Relaxed structures from a DFT study of an O vacancy near the interface of amorphous Al2O3 on SnO(001)

They can include metastable forms and reference structures, such as a clean host or a free molecule. Learned potentials proposed many of the starting structures, and made any amorphous part.

A reaction's end (Al50H2O122Sn48, charge +2), relaxed in r2SCAN+rVV10:
222
Lattice="10.7281 0 0 0 10.7281 0 0 0 28.4067" pbc="T T T"
Sn 1.759 2.045 1.731
Sn 7.094 1.983 1.687
Sn 4.524 4.636 1.679
Sn 9.95 4.745 1.658
Sn 7.14 7.393 1.657
Sn 9.696 10.139 1.681
Sn 1.808 7.457 1.867
Sn 4.285 10.016 1.901
O 8.553 3.382 2.715
O 0.311 0.754 2.846
O 3.213 6.045 2.808
O 5.902 5.972 2.824
O 8.586 6.07 2.785
O 5.699 8.65 2.847
O 0.335 8.815 2.833
O 5.662 0.605 2.854
O 5.868 3.286 2.93
O 0.495 3.437 2.94
O 3.189 3.355 2.914
O 0.55 6.128 2.92
O 8.391 8.755 2.876
O 2.974 0.68 2.997
O 8.334 0.721 2.958
O 3.018 8.7 3.153
Sn 7.248 4.679 3.946
Sn 9.775 2.083 3.998
Sn 1.861 4.712 4.039
Sn 9.792 7.424 3.99
Sn 7.055 10.047 4.028
Sn 4.45 2.01 4.066
Sn 4.515 7.282 4.053
Sn 1.598 10.125 4.099
Sn 1.788 1.943 6.514
Sn 7.149 1.933 6.508
Sn 4.561 4.597 6.508
Sn 9.923 4.632 6.499
Sn 1.812 7.306 6.507
Sn 7.178 7.3 6.503
Sn 4.402 9.965 6.514
Sn 9.759 9.993 6.509
O 0.383 0.604 7.638
O 5.743 0.57 7.635
O 3.202 3.262 7.645
O 8.569 3.282 7.619
O 3.22 5.944 7.629
O 8.583 5.966 7.638
O 5.765 8.622 7.639
O 0.394 8.653 7.625
O 3.058 0.583 7.698
O 8.421 0.605 7.717
O 0.513 3.287 7.713
O 5.884 3.256 7.729
O 5.906 5.94 7.688
O 0.545 5.971 7.702
O 3.088 8.622 7.734
O 8.45 8.643 7.715
Sn 4.475 1.911 8.803
Sn 9.835 1.936 8.789
Sn 1.882 4.612 8.792
Sn 7.25 4.609 8.792
Sn 4.5 7.273 8.791
Sn 9.861 7.3 8.794
Sn 1.721 9.973 8.795
Sn 7.086 9.971 8.802
Sn 9.951 4.443 11.228
Sn 1.907 7.194 11.213
Sn 1.831 1.801 11.253
Sn 7.181 1.86 11.317
Sn 4.646 4.52 11.27
Sn 7.147 7.238 11.262
Sn 4.445 9.913 11.291
Sn 9.778 9.944 11.258
O 8.623 5.859 12.334
O 0.41 0.474 12.409
O 3.276 3.148 12.354
O 8.617 3.182 12.436
O 0.598 5.843 12.412
O 3.273 5.849 12.382
O 0.417 8.526 12.353
O 5.798 8.588 12.439
O 3.082 0.493 12.51
O 5.768 0.531 12.455
O 8.438 0.489 12.5
O 0.575 3.151 12.465
O 5.948 5.903 12.502
O 3.11 8.531 12.47
O 8.483 8.524 12.538
O 5.928 3.211 12.563
Sn 9.899 7.17 13.307
Sn 1.971 4.465 13.486
Sn 9.888 1.843 13.628
Sn 4.498 1.851 13.618
Sn 7.295 4.54 13.623
Sn 4.516 7.21 13.598
Sn 1.745 9.873 13.57
Sn 7.104 9.912 13.626
O 10.469 4.552 15.589
Al 10.346 6.487 15.81
O 1.487 6.27 16.077
Al 1.383 4.493 16.427
H 2.904 8.766 16.507
H 4.142 0.951 16.558
O 0.017 8.21 16.654
O 2.513 3.319 16.903
O 8.928 6.024 16.907
Al 1.709 7.724 16.976
Al 9.545 4.357 17.079
O 3.531 0.522 17.181
O 8.834 0.023 17.333
O 0.588 1.297 17.311
O 8.687 2.92 17.573
Al 2.195 1.808 17.651
Al 9.794 9.274 17.674
O 5.825 3.917 17.75
Al 3.884 9.477 17.757
Al 9.728 1.455 17.888
O 0.305 4.674 18.021
O 8.238 8.504 18.036
O 5.681 9.467 18.024
Al 7.324 10.256 18.224
Al 7.05 2.895 18.402
Al 8.327 6.794 18.363
O 4.112 7.516 18.438
O 6.676 1.21 18.747
O 1.633 7.194 18.661
O 6.659 6.537 18.767
Al 5.692 7.96 19.019
O 2.668 9.7 18.988
Al 5.888 4.971 19.112
O 10.61 9.412 19.258
Al 0.479 5.876 19.356
O 2.368 1.868 19.492
O 9.572 1.24 19.614
O 9.429 6.171 19.585
Al 3.219 6.417 19.583
O 7.194 4.015 19.854
O 1.986 5.077 20.041
Al 1.435 8.636 19.974
O 7.668 10.123 20.012
Al 2.865 0.274 20.171
O 4.582 5.397 20.233
Al 6.414 0.756 20.529
Al 9.488 10.102 20.505
Al 2.164 3.344 20.582
O 4.513 0.572 20.728
O 5.733 8.416 20.73
O 0.512 7.252 20.804
O 2.968 7.513 20.989
Al 10.02 2.034 21.08
O 1.802 9.983 21.219
O 6.26 2.292 21.434
O 0.675 3.029 21.393
Al 9.399 6.672 21.38
O 8.932 8.466 21.354
O 3.639 3.261 21.587
Al 7.242 9.014 21.618
Al 7.291 3.859 21.66
O 10.054 0.415 21.86
O 8.905 3.155 21.861
O 7.847 5.804 21.909
Al 4.448 7.985 21.913
Al 4.63 1.867 22
Al 4.324 4.917 22.127
Al 1.442 6.438 22.123
O 6.832 10.682 22.149
O 10.572 5.555 22.353
O 4.975 6.523 22.661
O 2.639 5.309 22.844
Al 2.061 9.45 22.874
Al 10.103 3.917 23.002
O 5.968 4.342 22.968
O 3.834 9.242 22.995
O 6.884 8.235 23.144
Al 6.702 6.347 23.165
O 1.453 7.822 23.285
Al 10.48 0.589 23.594
O 4.329 1.139 23.559
Al 7.34 0.629 23.666
O 10.568 2.328 23.867
O 1.341 10.629 23.898
O 7.242 2.305 24.118
O 8.909 10.708 24.142
O 9.052 4.397 24.361
Al 4.633 9.971 24.423
O 3.955 3.675 24.628
Al 2.63 4.839 24.602
Al 5.804 3.364 24.698
O 7.083 6.607 24.875
O 6.366 10.413 24.853
Al 1.395 7.436 25.011
Al 6.891 8.428 24.953
Al 3.687 1.836 25.128
O 1.019 4.332 25.123
O 5.092 8.395 25.272
O 2.853 6.433 25.414
Al 8.318 2.983 25.484
O 10.604 6.729 25.491
Al 0.469 2.574 25.565
O 2.059 1.862 25.749
Al 10.018 5.041 25.724
O 3.562 10.635 25.666
O 1.385 8.92 25.848
Al 1.645 0.017 25.874
O 10.643 0.619 25.939
O 5.253 2.048 25.905
O 6.92 4.028 25.926
Al 9.051 10.606 25.938
O 8.417 8.868 26.044
Al 4.268 7.212 26.337
O 7.978 1.215 26.413
O 9.826 3.326 26.442
Al 7.003 5.706 26.396
Al 6.272 0.761 26.47
Al 9.529 7.554 26.717
O 8.714 5.967 26.88
O 5.487 6.222 27.025
O 3.375 8.254 27.452
Al 3.839 10.008 27.473
O 5.499 10.487 27.6
Al 1.55 8.69 27.66
O 2.073 10.42 27.718
O 10.618 8.167 27.908

A reaction's end (Al50H2O122Sn48, charge +2), relaxed in r2SCAN+rVV10:
222
Lattice="10.7281 0 0 0 10.7281 0 0 0 28.4067" pbc="T T T"
Sn 7.217 1.889 1.737
Sn 4.599 4.533 1.731
Sn 10.007 4.662 1.709
Sn 7.224 7.3 1.718
Sn 9.837 10.044 1.717
Sn 1.877 1.925 1.761
Sn 1.896 7.324 1.874
Sn 4.442 9.888 1.892
O 8.64 3.309 2.823
O 5.815 0.5 2.908
O 0.465 0.653 2.928
O 3.279 5.905 2.902
O 5.96 5.873 2.885
O 8.641 5.992 2.876
O 0.46 8.714 2.893
O 8.518 8.677 2.918
O 3.128 0.556 3.028
O 8.482 0.648 3.027
O 3.275 3.231 2.985
O 5.953 3.186 2.978
O 0.581 3.335 2.958
O 0.607 6.021 2.987
O 5.836 8.548 2.965
O 3.134 8.562 3.175
Sn 9.903 1.988 4.048
Sn 7.311 4.589 4.009
Sn 9.896 7.339 4.038
Sn 4.561 1.888 4.096
Sn 1.93 4.595 4.081
Sn 4.59 7.185 4.108
Sn 1.757 10.003 4.125
Sn 7.195 9.961 4.078
Sn 1.912 1.849 6.541
Sn 7.272 1.855 6.541
Sn 4.628 4.515 6.536
Sn 9.99 4.548 6.526
Sn 1.92 7.215 6.532
Sn 7.285 7.224 6.53
Sn 4.57 9.889 6.545
Sn 9.927 9.915 6.537
O 0.549 0.517 7.689
O 3.226 0.495 7.704
O 5.908 0.498 7.685
O 8.586 0.528 7.712
O 0.594 3.201 7.693
O 3.282 3.173 7.687
O 5.964 3.181 7.719
O 8.647 3.207 7.669
O 0.612 5.881 7.703
O 3.291 5.856 7.67
O 5.973 5.862 7.686
O 8.652 5.891 7.673
O 3.239 8.537 7.714
O 5.92 8.548 7.685
O 0.547 8.568 7.665
O 8.601 8.569 7.705
Sn 4.596 1.835 8.845
Sn 9.961 1.86 8.833
Sn 1.949 4.526 8.829
Sn 7.316 4.536 8.83
Sn 4.608 7.195 8.829
Sn 9.971 7.223 8.828
Sn 1.89 9.886 8.837
Sn 7.255 9.895 8.842
Sn 1.957 1.735 11.32
Sn 7.3 1.8 11.343
Sn 10.047 4.408 11.264
Sn 4.709 4.454 11.303
Sn 2.027 7.129 11.258
Sn 7.292 7.181 11.293
Sn 4.617 9.853 11.347
Sn 9.968 9.883 11.304
O 0.65 3.095 12.448
O 3.351 3.084 12.369
O 8.698 3.138 12.429
O 0.687 5.774 12.381
O 3.367 5.789 12.404
O 8.722 5.823 12.351
O 0.596 8.452 12.353
O 0.572 0.418 12.464
O 3.256 0.416 12.507
O 8.607 0.446 12.472
O 5.94 0.469 12.481
O 6.019 3.161 12.511
O 6.044 5.835 12.455
O 3.295 8.455 12.455
O 5.971 8.522 12.465
O 8.659 8.491 12.477
Sn 10.039 7.118 13.388
Sn 2.033 4.42 13.57
Sn 7.383 4.49 13.633
Sn 4.647 7.133 13.637
Sn 1.94 9.777 13.645
Sn 4.62 1.805 13.682
Sn 10.005 1.804 13.657
Sn 7.293 9.852 13.65
O 10.55 4.699 15.65
Al 10.471 6.637 16
H 0.635 10.214 16.128
O 1.63 6.361 16.212
H 0.592 0.203 16.36
O 10.52 8.271 16.549
Al 1.347 4.644 16.686
O 8.841 6.094 16.87
Al 9.477 4.452 17.059
O 3.243 0.832 17.156
O 2.619 3.685 17.214
Al 2.568 7.566 17.157
O 8.762 0.15 17.292
O 0.444 1.998 17.292
Al 3.666 9.936 17.426
O 8.53 3.051 17.502
Al 9.695 9.348 17.57
Al 2.171 2.083 17.69
O 5.719 4.067 17.673
Al 9.602 1.625 17.847
O 5.482 9.545 17.946
O 8.1 8.633 17.963
O 0.163 4.834 18.095
Al 7.19 10.31 18.155
Al 6.901 3.007 18.328
Al 8.189 6.915 18.293
O 3.994 7.029 18.314
O 6.574 1.305 18.687
O 6.523 6.674 18.746
O 1.581 7.232 18.689
Al 5.391 8.021 18.878
O 2.764 9.644 18.983
Al 5.745 5.095 19.056
O 10.516 9.52 19.176
Al 0.339 6.05 19.379
O 9.46 1.336 19.562
O 2.2 1.937 19.575
O 9.283 6.332 19.561
Al 3.082 6.288 19.675
O 7.056 4.11 19.797
Al 1.344 8.713 19.841
O 7.535 10.206 19.959
Al 2.817 0.314 20.066
O 1.779 5.117 20.183
O 4.482 5.33 20.318
Al 9.368 10.162 20.422
Al 6.308 0.85 20.457
O 5.553 8.45 20.637
O 4.435 0.647 20.688
Al 2.009 3.369 20.681
O 0.398 7.381 20.787
Al 9.878 2.107 21.032
O 2.886 7.459 21.021
O 1.723 10.034 21.134
Al 9.278 6.779 21.346
O 8.794 8.561 21.313
O 6.153 2.372 21.404
O 0.512 3.087 21.514
Al 7.083 9.079 21.512
Al 7.17 3.948 21.587
O 3.488 3.279 21.682
O 9.928 0.481 21.793
O 8.768 3.218 21.832
O 7.739 5.874 21.883
Al 4.352 7.999 21.887
Al 4.534 1.904 21.967
O 6.715 0.02 22.105
Al 1.365 6.492 22.051
Al 4.225 4.94 22.162
O 10.463 5.642 22.309
O 4.872 6.561 22.698
Al 1.962 9.499 22.783
Al 10.023 3.971 22.92
O 2.526 5.358 22.87
O 5.89 4.387 22.979
O 3.736 9.284 22.951
Al 6.607 6.415 23.134
O 6.747 8.31 23.08
O 1.367 7.88 23.243
Al 10.387 0.648 23.493
O 4.269 1.168 23.542
Al 7.277 0.679 23.604
O 1.232 10.669 23.845
O 10.423 2.364 23.898
O 8.845 0.032 24.116
O 7.178 2.339 24.113
O 9.011 4.463 24.332
Al 4.562 10.049 24.33
O 3.882 3.733 24.628
Al 2.548 4.889 24.6
Al 5.747 3.422 24.661
O 7.033 6.696 24.84
O 6.306 10.465 24.82
Al 1.339 7.491 24.95
Al 6.82 8.507 24.895
Al 3.619 1.907 25.086
O 0.962 4.366 25.173
O 5.022 8.479 25.267
Al 8.271 3.056 25.42
O 2.789 6.491 25.407
O 10.564 6.782 25.485
Al 0.38 2.607 25.561
O 3.482 10.669 25.605
O 1.986 1.897 25.704
Al 9.98 5.088 25.693
Al 1.562 0.071 25.795
O 1.315 8.974 25.811
O 5.18 2.103 25.88
O 6.865 4.096 25.888
Al 8.988 10.671 25.902
O 10.583 0.658 26.006
O 8.379 8.927 26.04
Al 6.96 5.777 26.348
Al 4.218 7.254 26.295
Al 6.205 0.81 26.416
O 7.908 1.252 26.42
O 9.744 3.384 26.441
Al 9.498 7.61 26.696
O 8.661 6.037 26.876
O 5.45 6.294 27.015
Al 3.784 10.039 27.325
O 3.316 8.288 27.435
Al 1.508 8.746 27.582
O 5.397 10.595 27.598
O 2.054 10.453 27.713
O 10.615 8.168 27.93

A reaction's end (Al50H2O122Sn48, charge +2), relaxed in r2SCAN+rVV10:
222
Lattice="10.7281 0 0 0 10.7281 0 0 0 28.4067" pbc="T T T"
Sn 1.78 1.926 1.729
Sn 7.112 1.912 1.708
Sn 4.498 4.566 1.714
Sn 9.908 4.662 1.681
Sn 7.151 7.323 1.693
Sn 9.776 10.03 1.677
Sn 1.844 7.32 1.856
Sn 4.38 9.913 1.879
O 8.527 3.32 2.81
O 5.729 0.537 2.912
O 0.375 0.644 2.905
O 0.469 3.328 2.937
O 3.203 5.914 2.936
O 5.876 5.909 2.858
O 8.558 6.001 2.862
O 0.407 8.704 2.866
O 8.465 8.69 2.908
O 3.039 0.573 3.003
O 8.396 0.656 2.97
O 3.158 3.244 2.955
O 5.838 3.224 2.955
O 0.528 6.016 2.951
O 5.783 8.58 2.956
O 3.081 8.584 3.162
Sn 9.802 1.986 4.013
Sn 7.213 4.612 3.985
Sn 9.826 7.342 4.011
Sn 4.458 1.917 4.073
Sn 1.825 4.595 4.063
Sn 4.523 7.213 4.1
Sn 1.68 10.009 4.099
Sn 7.131 9.985 4.053
Sn 1.797 1.877 6.513
Sn 7.154 1.88 6.51
Sn 4.51 4.55 6.513
Sn 9.871 4.569 6.497
Sn 1.807 7.242 6.508
Sn 7.171 7.249 6.508
Sn 4.459 9.92 6.521
Sn 9.816 9.932 6.508
O 8.527 3.226 7.642
O 8.535 5.909 7.648
O 0.435 8.586 7.643
O 0.432 0.539 7.656
O 3.113 0.528 7.679
O 5.794 0.531 7.664
O 8.472 0.548 7.676
O 0.474 3.223 7.668
O 3.161 3.208 7.662
O 5.845 3.214 7.689
O 0.493 5.903 7.671
O 3.173 5.889 7.654
O 5.856 5.896 7.669
O 3.125 8.573 7.688
O 5.807 8.579 7.664
O 8.489 8.591 7.684
Sn 4.478 1.87 8.82
Sn 9.842 1.881 8.8
Sn 1.826 4.554 8.804
Sn 7.197 4.56 8.806
Sn 4.489 7.23 8.811
Sn 9.854 7.243 8.804
Sn 1.773 9.916 8.811
Sn 7.141 9.924 8.818
Sn 9.899 4.432 11.244
Sn 1.826 1.787 11.263
Sn 7.163 1.836 11.337
Sn 4.583 4.524 11.29
Sn 1.879 7.188 11.27
Sn 7.117 7.216 11.289
Sn 9.809 9.908 11.277
Sn 4.466 9.902 11.352
O 3.225 3.146 12.311
O 8.564 5.839 12.323
O 0.433 0.455 12.388
O 8.464 0.46 12.446
O 0.52 3.122 12.409
O 8.568 3.157 12.428
O 0.528 5.813 12.372
O 3.217 5.854 12.398
O 0.43 8.495 12.389
O 3.105 0.49 12.485
O 5.793 0.522 12.491
O 5.888 3.212 12.499
O 5.89 5.887 12.483
O 3.117 8.537 12.483
O 8.496 8.502 12.463
O 5.81 8.572 12.469
Sn 9.862 7.14 13.353
Sn 1.901 4.442 13.531
Sn 9.883 1.832 13.638
Sn 7.241 4.522 13.64
Sn 1.764 9.881 13.617
Sn 7.143 9.895 13.65
Sn 4.472 1.872 13.662
Sn 4.485 7.191 13.665
O 10.404 4.574 15.615
Al 10.305 6.49 15.895
O 1.436 6.258 15.995
H 4.508 9.854 16.227
Al 1.299 4.55 16.566
O 10.704 8.148 16.599
O 8.852 6.05 16.935
Al 1.761 7.727 16.919
O 2.613 3.613 17.062
Al 9.472 4.383 17.122
O 0.453 1.993 17.205
H 5.388 9.611 17.164
Al 3.182 9.765 17.24
O 8.983 0.059 17.299
O 8.549 2.983 17.55
O 5.762 4.043 17.671
Al 9.934 9.29 17.664
O 2.975 0.674 17.805
Al 2.07 2.17 17.843
Al 9.67 1.598 17.865
O 5.964 9.354 17.968
O 0.226 4.762 18.052
O 8.422 8.565 18.114
Al 7.505 10.257 18.263
Al 6.919 2.993 18.384
O 4.347 6.704 18.439
Al 8.337 6.86 18.432
O 1.694 7.084 18.625
O 6.75 1.239 18.709
O 6.72 6.68 18.927
Al 5.72 5.177 19
Al 5.468 7.946 18.98
O 3.19 9.298 19.009
O 0.079 9.473 19.199
Al 0.468 5.938 19.39
O 9.664 1.296 19.573
Al 3.212 6.161 19.644
O 9.434 6.186 19.628
Al 3.028 0.302 19.715
O 2.209 2.028 19.675
O 7.07 4.115 19.793
Al 1.669 8.563 19.902
O 7.768 10.198 20.041
O 1.868 5.041 20.201
O 4.548 5.18 20.412
Al 6.438 0.814 20.478
Al 9.616 10.07 20.475
O 4.561 0.654 20.577
O 5.692 8.468 20.691
Al 2.096 3.353 20.839
O 0.55 7.313 20.768
O 3 7.403 20.971
O 1.957 10.021 21.016
Al 9.997 2.071 21.064
O 8.966 8.499 21.338
O 6.249 2.331 21.43
Al 9.408 6.711 21.389
Al 7.245 9.047 21.548
O 0.577 3.093 21.635
Al 7.247 3.929 21.565
O 10.089 0.442 21.822
O 3.566 3.213 21.82
O 8.847 3.183 21.822
Al 4.613 1.825 21.937
O 7.859 5.834 21.909
Al 4.456 7.966 21.877
Al 1.474 6.465 22.067
O 6.792 10.704 22.128
Al 4.341 4.887 22.21
O 10.577 5.63 22.37
O 4.982 6.541 22.707
Al 2.102 9.539 22.699
Al 10.098 3.943 22.931
O 2.627 5.338 22.891
O 3.857 9.25 22.942
O 6.012 4.37 23.016
O 6.916 8.268 23.107
Al 6.718 6.373 23.15
O 1.497 7.902 23.204
Al 10.491 0.619 23.538
O 4.382 1.11 23.537
Al 7.367 0.653 23.613
O 1.362 10.661 23.814
O 10.462 2.333 23.949
O 7.289 2.307 24.141
O 8.935 10.719 24.116
Al 4.671 10.019 24.322
O 9.109 4.447 24.355
Al 2.652 4.867 24.619
Al 5.863 3.397 24.676
O 3.993 3.717 24.651
O 6.41 10.434 24.838
O 7.121 6.656 24.866
Al 1.449 7.49 24.909
Al 6.929 8.47 24.907
Al 3.728 1.881 25.067
O 1.07 4.339 25.198
O 5.128 8.45 25.277
Al 8.39 3.03 25.428
O 2.888 6.479 25.405
O 10.68 6.766 25.475
Al 0.483 2.587 25.575
O 3.587 10.636 25.6
O 2.09 1.869 25.686
Al 10.093 5.068 25.701
Al 1.676 0.045 25.762
O 1.414 8.957 25.795
O 5.28 2.067 25.882
O 6.976 4.058 25.922
Al 9.082 10.636 25.901
O 10.687 0.612 25.975
O 8.479 8.895 26.047
Al 4.32 7.228 26.3
Al 6.306 0.775 26.423
Al 7.062 5.743 26.367
O 8.013 1.207 26.452
O 9.855 3.365 26.468
Al 9.607 7.589 26.683
O 8.772 6.02 26.887
O 5.549 6.267 27.041
Al 3.88 10.015 27.313
O 3.408 8.263 27.443
Al 1.601 8.736 27.559
O 5.49 10.57 27.618
O 2.15 10.439 27.701
O 10.708 8.166 27.926

A reaction's end (Al50H2O122Sn48, charge +2), relaxed in r2SCAN+rVV10:
222
Lattice="10.7281 0 0 0 10.7281 0 0 0 28.4067" pbc="T T T"
Sn 7.187 1.972 1.713
Sn 4.567 4.63 1.716
Sn 9.986 4.735 1.69
Sn 7.202 7.386 1.7
Sn 9.829 10.101 1.701
Sn 1.854 1.996 1.75
Sn 1.88 7.408 1.894
Sn 4.416 9.978 1.892
O 8.61 3.383 2.804
O 5.788 0.594 2.901
O 0.44 0.72 2.914
O 0.554 3.402 2.947
O 3.257 5.995 2.915
O 5.935 5.967 2.871
O 8.618 6.065 2.855
O 8.501 8.75 2.912
O 0.442 8.784 2.908
O 3.102 0.647 3.032
O 8.46 0.719 2.987
O 3.243 3.319 2.97
O 5.924 3.28 2.955
O 0.583 6.091 2.979
O 5.819 8.64 2.955
O 3.116 8.654 3.189
Sn 9.873 2.059 4.025
Sn 7.285 4.672 3.987
Sn 9.866 7.408 4.031
Sn 4.537 1.985 4.083
Sn 1.901 4.669 4.075
Sn 4.577 7.276 4.108
Sn 7.177 10.048 4.06
Sn 1.732 10.09 4.129
Sn 1.884 1.951 6.533
Sn 7.241 1.951 6.526
Sn 4.595 4.627 6.527
Sn 9.959 4.638 6.513
Sn 1.887 7.318 6.526
Sn 7.251 7.323 6.521
Sn 4.539 10 6.539
Sn 9.897 10.003 6.528
O 0.519 0.609 7.673
O 3.199 0.608 7.704
O 5.878 0.607 7.682
O 8.557 0.617 7.696
O 0.564 3.294 7.688
O 3.251 3.287 7.677
O 5.936 3.29 7.699
O 8.617 3.294 7.658
O 0.577 5.974 7.688
O 3.257 5.97 7.668
O 5.938 5.973 7.685
O 8.618 5.979 7.656
O 0.514 8.659 7.665
O 3.205 8.652 7.704
O 5.887 8.658 7.676
O 8.568 8.658 7.701
Sn 4.568 1.95 8.838
Sn 9.93 1.951 8.818
Sn 1.915 4.63 8.82
Sn 7.285 4.634 8.817
Sn 4.573 7.309 8.824
Sn 9.935 7.311 8.819
Sn 1.857 9.99 8.831
Sn 7.224 9.996 8.835
Sn 10.005 4.492 11.249
Sn 1.935 1.848 11.307
Sn 7.265 1.903 11.334
Sn 4.677 4.616 11.274
Sn 1.987 7.286 11.281
Sn 7.23 7.301 11.287
Sn 9.939 9.97 11.29
Sn 4.567 10.01 11.398
O 3.325 3.247 12.316
O 8.669 5.901 12.329
O 0.544 0.512 12.427
O 8.582 0.522 12.434
O 0.62 3.186 12.434
O 8.666 3.217 12.431
O 0.632 5.881 12.364
O 3.325 5.952 12.401
O 0.541 8.553 12.412
O 5.911 0.621 12.528
O 5.993 3.314 12.459
O 5.994 5.976 12.469
O 3.231 8.63 12.508
O 8.618 8.561 12.469
O 5.927 8.665 12.472
O 3.215 0.587 12.569
Sn 9.975 7.193 13.366
Sn 2.004 4.534 13.538
Sn 7.341 4.597 13.62
Sn 7.284 9.97 13.649
Sn 9.98 1.898 13.652
Sn 4.592 2.009 13.684
Sn 4.602 7.266 13.655
Sn 1.866 9.945 13.684
H 4.772 9.802 15.111
H 4.496 10.484 15.287
O 10.461 4.587 15.606
Al 10.39 6.55 15.933
O 1.492 6.278 16.104
Al 1.317 4.55 16.588
O 0.048 8.222 16.645
O 8.889 6.059 16.895
O 2.516 3.441 16.957
Al 1.915 7.78 16.972
Al 9.466 4.376 17.07
O 3.303 0.64 17.165
O 0.457 1.593 17.25
O 8.773 0.034 17.276
O 8.548 2.964 17.525
Al 3.671 9.729 17.473
Al 2.157 1.871 17.602
Al 9.773 9.287 17.62
O 5.735 4.029 17.661
Al 9.601 1.505 17.842
O 8.211 8.524 17.939
O 5.517 9.39 17.948
O 0.202 4.701 18.053
Al 7.21 10.202 18.152
Al 6.886 2.952 18.353
Al 8.271 6.833 18.365
O 4.227 6.764 18.459
O 6.6 1.218 18.687
O 1.611 7.132 18.672
O 6.661 6.614 18.886
Al 5.689 5.104 19.03
Al 5.455 7.901 18.951
O 2.826 9.503 19.048
O 10.581 9.419 19.216
Al 0.41 5.905 19.373
O 2.241 1.833 19.525
O 9.459 1.228 19.563
O 9.366 6.18 19.581
Al 3.147 6.178 19.679
O 7.024 4.05 19.796
Al 1.424 8.579 19.916
O 7.558 10.088 19.946
Al 2.854 0.22 20.07
O 1.832 4.988 20.135
O 4.498 5.171 20.408
Al 9.4 10.064 20.436
Al 6.342 0.755 20.46
O 4.47 0.547 20.701
Al 2.045 3.247 20.662
O 5.581 8.378 20.696
O 0.441 7.26 20.806
Al 9.886 2.018 21.023
O 2.897 7.365 21.029
O 1.762 9.95 21.166
O 8.83 8.453 21.306
O 6.178 2.275 21.414
Al 9.323 6.666 21.361
O 0.528 2.991 21.474
Al 7.12 8.979 21.534
Al 7.177 3.869 21.571
O 3.478 3.147 21.727
O 9.954 0.395 21.798
O 8.781 3.133 21.831
O 7.776 5.784 21.903
Al 4.367 7.895 21.912
Al 4.562 1.801 21.979
Al 1.391 6.402 22.093
O 6.785 10.661 22.105
Al 4.247 4.825 22.198
O 10.499 5.541 22.341
O 4.895 6.467 22.736
Al 1.997 9.419 22.815
Al 10.034 3.876 22.928
O 2.548 5.266 22.897
O 5.921 4.289 22.999
O 3.766 9.184 22.982
O 6.803 8.219 23.107
Al 6.637 6.324 23.151
O 1.395 7.797 23.272
Al 10.425 0.574 23.493
Al 7.318 0.595 23.613
O 4.314 1.067 23.56
O 10.478 2.288 23.899
O 1.26 10.587 23.871
O 7.215 2.25 24.139
O 8.89 10.688 24.133
Al 4.599 9.96 24.349
O 9.043 4.37 24.355
O 3.916 3.647 24.642
Al 2.58 4.803 24.628
Al 5.783 3.335 24.674
O 6.346 10.379 24.83
O 7.061 6.603 24.862
Al 6.86 8.417 24.914
Al 1.374 7.409 24.98
Al 3.655 1.819 25.096
O 1 4.284 25.218
O 5.063 8.395 25.293
Al 8.298 2.97 25.449
O 2.824 6.408 25.433
O 10.597 6.697 25.512
Al 0.415 2.522 25.578
O 3.515 10.581 25.621
O 2.023 1.814 25.716
Al 10.016 5 25.712
O 1.346 8.893 25.84
Al 1.593 10.719 25.816
O 5.212 2.014 25.895
O 6.892 4.008 25.914
Al 9.027 10.591 25.918
O 10.617 0.585 26.033
O 8.413 8.846 26.052
Al 4.254 7.175 26.32
Al 6.241 0.721 26.423
O 7.942 1.165 26.446
Al 6.989 5.69 26.369
O 9.775 3.296 26.463
Al 9.526 7.53 26.714
O 8.689 5.957 26.901
O 5.485 6.214 27.048
Al 3.816 9.961 27.34
O 3.351 8.211 27.462
Al 1.535 8.675 27.616
O 5.438 10.504 27.61
O 2.087 10.383 27.73
O 10.629 8.107 27.951
